Simulation summary

At the r²SCAN+rVV10 level, Zr3GeTe3 [I4132] shows a zz component of the Zr electric-field-gradient tensor in its principal axis system of 1.72 ×10²¹ V/m², an asymmetry parameter η of the Zr EFG tensor of 0.39, a modulus of the zirconium nuclear quadrupole coupling e²Qq/h of 7.32 MHz, a highest-frequency Zr NQR line of 2.13 MHz, a zz component of the Ge electric-field-gradient tensor in its principal axis system of 0.32 ×10²¹ V/m² and an asymmetry parameter η of the Ge EFG tensor of 0.00.
At the DFT-r2SCAN level, Sc3Fe [Immm] shows a zz component of the Fe electric-field-gradient tensor in its principal axis system of 2.55 ×10²¹ V/m² and an asymmetry parameter η of the Fe EFG tensor of 0.95.